Calculated properties

Q: What does r2SCAN with HSE06 band edges give for the S<sub>N</sub> defect in Mg<sub>2</sub>TaN<sub>3</sub> (space group C2/m) (Wyckoff position 8j (0.25, 0.17, 0.27), chemical potential limit giving the lowest defect formation energy)?
A: The formation energy at the VBM for charge state +1 is 0.57 eV and the formation energy at the VBM for charge state 0 is 2.70 eV.

Task: estimate the RPA+ on HSE06's orbitals result for As migration by the interstitial mechanism in SiC (4H, charge +3) (remark: this method missed its lab check).
Answer: activation energy for migration in the (0 0 1) plane 2.09 eV

Q: What does r2SCAN give for a neutral Cu vacancy in Sc4Pt3Cu (space group R-3m) (Cu-rich)?
A: The E<sub>form</sub> is 0.34 eV.

Q: What does r2SCAN with HSE06 band edges give for the v<sub>Hf</sub> defect in Hf<sub>2</sub>RuPdBi<sub>2</sub> (space group I-42d) (remark: further charges may be stable)?
A: The E<sub>ZPL</sub> (electron capture, initial charge -1) is 0.33 eV, the relaxation energy for electron capture in charge state -1 is 0.07 eV, the vertical emission energy for radiative electron capture by the -1 state is 0.26 eV and the 300 K emission peak width (FWHM) for capture of a CBM electron by the -1 charge state is 0.14 eV.

Q: What does r2SCAN with HSE06 band edges give for the v<sub>Ag</sub> defect in Ag<sub>2</sub>BeSiSe<sub>4</sub> (space group I-4) (2c site (0, 0.5, 0.25), most favorable growth conditions for this defect)?
A: The formation energy at the VBM for charge state 0 is 0.91 eV and the formation energy at the VBM for charge state -1 is 1.00 eV.

Task: estimate the r2SCAN+U result for Mg<sub>3</sub>NiO<sub>4</sub> (space group Pm-3m).
Answer: minimum Mg–O interatomic distance 2.10 angstrom and minimum Ni–O interatomic distance 2.10 angstrom

Task: estimate the r2SCAN+rVV10 with HSE06 band edges result for the v<sub>Ba</sub> defect in Ba<sub>4</sub>SeS<sub>3</sub> (space group Cmmm) (Wyckoff position 4j (0, 0.25, 0.5), chemical potential limit giving the lowest defect formation energy) (remark: further charges may be stable).
Answer: energy of defect formation with the Fermi level at the gap centre 1.51 eV

Task: estimate the r2SCAN+rVV10 with HSE06 band edges result for Cl on S's site in AsSF (space group P21/m) (in the growth that favours it most).
Answer: energy of defect formation with the Fermi level at the gap centre 1.24 eV

Task: estimate the HSE06 result for the Fe<sub>Ca</sub> defect in anti-K2NiF4-type Ca<sub>4</sub>Sb<sub>2</sub>O (direct coordinates 0 0.5 0, Wyckoff symbol 4c).
Answer: (0/−1) level relative to the valence band maximum 1.53 eV and (0/−1) level's depth below the conduction band minimum 0.02 eV

Q: What does r2SCAN give for the Al<sub>Ga</sub>–F<sub>O</sub> center in β-gallium oxide (space group C2/m)?
A: The lowest total energy found for defects 3.53 Å apart minus that of the nearest pair in the +1 charge state is 0.01 eV, the lowest total energy found for defects 3.65 Å apart minus that of the nearest pair in the +1 charge state is -0.02 eV and the lowest total energy found for defects 4.4 Å apart minus that of the nearest pair in the +1 charge state is -0.02 eV.

Task: estimate the r2SCAN result for a (0 0 1)-oriented Nb<sub>2</sub>Pt<sub>3</sub> surface (space group Immm) (Pt-terminated, with Nb beneath).
Answer: out-of-plane displacement of outer platinum atoms (positive away from the slab centre) -0.07 angstrom

Task: estimate the r2SCAN with HSE06 band edges result for the v<sub>O</sub> defect in PbZrO<sub>4</sub> (space group I4<sub>1</sub>/a) (reservoirs: phases into which the host would decompose) (remark: further charges may be stable).
Answer: energy of defect formation with the Fermi level at the gap centre 0.09 eV

Q: What does r2SCAN with HSE06 band edges give for the v<sub>Ba</sub> defect in Ba<sub>2</sub>Ga<sub>6</sub>O<sub>11</sub> (space group Pnnm) (Wyckoff site 4g, x = 0.03, y = 0.15, z = 0) (remark: further charges may be stable)?
A: The E<sub>ZPL</sub> (electron capture, initial charge -1) is 3.23 eV, the relaxation energy for electron capture in charge state -1 is 1.15 eV, the mean phonon energy E<sub>ph</sub> for capture of an electron by the -1 charge state is 57 meV, the Huang–Rhys factor (lower bound) for electron capture in the -1 charge state is 20.3, the classical electron capture barrier for charge state -1 is 0.93 eV and the vertical emission energy for radiative electron capture by the -1 state is 2.08 eV.

Q: What does r2SCAN+U give for the (0 0 1) surface of FeTi<sub>2</sub>O<sub>5</sub> (iron dititanate) (space group Cmcm) (O-terminated, with Ti beneath, from the bulk band edges)?
A: The electron affinity (EA) is 3.84 eV.

Q: What does r2SCAN+rVV10 give for a (0 1 0)-oriented C<sub>3</sub>H<sub>6</sub>MnN<sub>4</sub>O<sub>4</sub> surface (space group Pca2<sub>1</sub>) (N-terminated, with N and N beneath)?
A: The out-of-plane displacement of outer nitrogen atoms (positive away from the slab centre) is -0.95 angstrom.

Q: What does r2SCAN give for O on N's site next to O on N's site in wurtzite GaN (space group P63mc)?
A: The association energy (positive if bound) for O<sub>N</sub><sup>+1</sup> + O<sub>N</sub><sup>+1</sup> ⇌ (O<sub>N</sub>–O<sub>N</sub>)<sup>+2</sup> is -0.46 eV.

Q: What does r2SCAN give for a (1 0 0)-oriented CoTi<sub>2</sub>S<sub>4</sub> surface (space group C2/m) (terminated by a half-occupied layer of Co, with 2 S beneath)?
A: The E<sub>vac</sub> − E<sub>F</sub> is 3.98 eV.

Task: estimate the r2SCAN with HSE06 band edges result for P on Si's site in BaY2Si2O7F2 (space group P-1) (site 2i at 0.37 0.75 0.57).
Answer: (−1/−3) level relative to the valence band maximum 5.83 eV and (−1/−3) level's depth below the conduction band minimum 1.09 eV

Task: estimate the r2SCAN with HSE06 band edges result for the I<sub>Te</sub> defect in Be<sub>4</sub>Te<sub>3</sub>Se (space group P-4m2) (2f position, fractional coordinates 0.5, 0.5, 0.26).
Answer: (+1/−1) level relative to the valence band maximum 2.29 eV and (+1/−1) level's depth below the conduction band minimum 0.34 eV

Q: What does r2SCAN+rVV10 with HSE06 band edges give for the Te<sub>i</sub> defect in BiScTe<sub>3</sub> (space group R3m) (remark: further charges may be stable)?
A: The (+2/+1) level relative to the valence band maximum is 0.14 eV, the (+2/+1) level's depth below the conduction band minimum is 1.15 eV, the (+1/0) level relative to the valence band maximum is 0.32 eV, the (+1/0) level's depth below the conduction band minimum is 0.97 eV, the (0/−2) level relative to the valence band maximum is 0.61 eV and the (0/−2) level's depth below the conduction band minimum is 0.67 eV.

Q: What does r2SCAN give for P as a dilute alloying solute in hexagonal pentavanadium trisilicide (remark: it replaces Si; with a chemical potential of -0.92 eV for the replaced atom)?
A: The solution energy referenced to the solute's elemental chemical potential is -1.72 eV.

Task: estimate the PBE0 result for the Ge<sub>La</sub>–O<sub>i</sub> center in A-type lanthanum oxide.
Answer: (+3/+2) level relative to the valence band maximum 1.14 eV, (+2/+1) level relative to the valence band maximum 1.26 eV and (+1/−1) level relative to the valence band maximum 2.07 eV

Q: What does r2SCAN with HSE06 band edges give for O vacancy in ZnTa2O6 (space group Pbcn) (site 8d at 0.22 0.46 0.57, in the growth that favours it most) (remark: further charges may be stable)?
A: The energy of defect formation with the Fermi level at the gap centre is -0.56 eV.

Task: estimate the HSE06 result for the P<sub>In</sub>–Se<sub>P</sub> center in InP (indium phosphide).
Answer: association energy (positive if bound) for P<sub>In</sub><sup>+1</sup> + Se<sub>P</sub><sup>+1</sup> ⇌ (P<sub>In</sub>–Se<sub>P</sub>)<sup>+2</sup> -0.08 eV and association energy (positive if bound) for P<sub>In</sub><sup>0</sup> + Se<sub>P</sub><sup>+1</sup> ⇌ (P<sub>In</sub>–Se<sub>P</sub>)<sup>+1</sup> 0.82 eV